Calculated properties

Crystal & Symmetry & Case & Functional & Remark & Result \\
\hline
SrCu & P63/mmc, #194 & r2SCAN-relaxed structure & GGA-PBEsol & without dispersion, so weakly bound layers or chains may lie too far apart & Sharvin conductance per unit area through the (0001) plane 0.349 ×10¹⁵ S/m²; Sharvin conductance per unit area through the (10-10) plane 0.341 ×10¹⁵ S/m²; Sharvin conductance per unit area through the (11-20) plane 0.341 ×10¹⁵ S/m²; Sharvin conductance per unit area through the (10-11) plane 0.350 ×10¹⁵ S/m² \\
SrPdAs & P63/mmc, #194 & r2SCAN-relaxed structure & r²SCAN+SOC & - & Sharvin conductance per unit area through the (0001) plane 0.107 ×10¹⁵ S/m²; Sharvin conductance per unit area through the (10-10) plane 0.540 ×10¹⁵ S/m²; Sharvin conductance per unit area through the (11-20) plane 0.560 ×10¹⁵ S/m²; Sharvin conductance per unit area through the (10-11) plane 0.505 ×10¹⁵ S/m² \\
tetragonal Pt3Al & P4/mbm, #127 & r2SCAN-relaxed structure & HSE06 hybrid DFT & - & Sharvin conductance per unit area through the (001) plane 0.408 ×10¹⁵ S/m²; Sharvin conductance per unit area through the (100) plane 0.546 ×10¹⁵ S/m²; Sharvin conductance per unit area through the (110) plane 0.557 ×10¹⁵ S/m²; Sharvin conductance per unit area through the (101) plane 0.530 ×10¹⁵ S/m²; Sharvin conductance per unit area through the (111) plane 0.540 ×10¹⁵ S/m² \\
NiGe2 & Cmce, #64 & DFT structure at the r2SCAN level, a axis longest and c shortest & r²SCAN+SOC & - & Sharvin conductance per unit area through the (111) plane 0.662 ×10¹⁵ S/m² \\
InTaS2 & P63/mmc, #194 & r2SCAN-relaxed structure & r2SCAN meta-GGA & without dispersion, so weakly bound layers or chains may lie too far apart & Sharvin conductance per unit area through the (0001) plane 0.215 ×10¹⁵ S/m²; Sharvin conductance per unit area through the (10-10) plane 0.375 ×10¹⁵ S/m²; Sharvin conductance per unit area through the (11-20) plane 0.370 ×10¹⁵ S/m²; Sharvin conductance per unit area through the (10-11) plane 0.379 ×10¹⁵ S/m² \\
HgIn & R-3m, #166 & r2SCAN-relaxed structure & LAK & - & Sharvin conductance per unit area through the (0001) plane 0.967 ×10¹⁵ S/m²; Sharvin conductance per unit area through the (10-10) plane 0.857 ×10¹⁵ S/m²; Sharvin conductance per unit area through the (11-20) plane 0.836 ×10¹⁵ S/m²; Sharvin conductance per unit area through the (10-11) plane 0.870 ×10¹⁵ S/m² \\
PdP3 & Im-3, #204 & r2SCAN-relaxed structure & r2SCAN meta-GGA & - & Sharvin conductance per unit area through the (001) plane 0.305 ×10¹⁵ S/m²; Sharvin conductance per unit area through the (110) plane 0.304 ×10¹⁵ S/m²; Sharvin conductance per unit area through the (111) plane 0.306 ×10¹⁵ S/m² \\
WAl12 & Im-3, #204 & r2SCAN-relaxed structure & GGA-PBEsol & - & Sharvin conductance per unit area through the (001) plane 0.326 ×10¹⁵ S/m²; Sharvin conductance per unit area through the (110) plane 0.339 ×10¹⁵ S/m²; Sharvin conductance per unit area through the (111) plane 0.334 ×10¹⁵ S/m² \\
Sr10Al4Si6O & Immm, #71 & r²SCAN geometry, a < b < c setting & LAK & - & Sharvin conductance per unit area through the (001) plane 0.0118 ×10¹⁵ S/m²; Sharvin conductance per unit area through the (100) plane 0.126 ×10¹⁵ S/m²; Sharvin conductance per unit area through the (010) plane 0.0103 ×10¹⁵ S/m²; Sharvin conductance per unit area through the (110) plane 0.119 ×10¹⁵ S/m²; Sharvin conductance per unit area through the (101) plane 0.122 ×10¹⁵ S/m²; Sharvin conductance per unit area through the (011) plane 0.0115 ×10¹⁵ S/m² \\
Lu2Au & Pnma, #62 & after r2SCAN structural relaxation, unit cell with b < a < c & r2SCAN meta-GGA & - & Sharvin conductance per unit area through the (001) plane 0.205 ×10¹⁵ S/m²; Sharvin conductance per unit area through the (100) plane 0.179 ×10¹⁵ S/m²; Sharvin conductance per unit area through the (010) plane 0.262 ×10¹⁵ S/m²; Sharvin conductance per unit area through the (110) plane 0.247 ×10¹⁵ S/m²; Sharvin conductance per unit area through the (101) plane 0.195 ×10¹⁵ S/m²; Sharvin conductance per unit area through the (011) plane 0.255 ×10¹⁵ S/m² \\
Mg2Hg & Pnma, #62 & after r2SCAN structural relaxation, unit cell with b < a < c & HSE06 hybrid DFT & - & Sharvin conductance per unit area through the (001) plane 0.586 ×10¹⁵ S/m²; Sharvin conductance per unit area through the (100) plane 0.584 ×10¹⁵ S/m²; Sharvin conductance per unit area through the (010) plane 0.557 ×10¹⁵ S/m²; Sharvin conductance per unit area through the (110) plane 0.611 ×10¹⁵ S/m²; Sharvin conductance per unit area through the (101) plane 0.583 ×10¹⁵ S/m²; Sharvin conductance per unit area through the (011) plane 0.586 ×10¹⁵ S/m² \\
MgAuGa & P-62m, #189 & r2SCAN-relaxed structure & r2SCAN meta-GGA & - & Sharvin conductance per unit area through the (0001) plane 0.540 ×10¹⁵ S/m²; Sharvin conductance per unit area through the (10-10) plane 0.475 ×10¹⁵ S/m²; Sharvin conductance per unit area through the (11-20) plane 0.476 ×10¹⁵ S/m²; Sharvin conductance per unit area through the (10-11) plane 0.565 ×10¹⁵ S/m² \\